Computed values

We ran r²SCAN on VCr2Ge (#131) and found that its modulus of rigidity is 116 GPa and its tensile modulus is 265 GPa.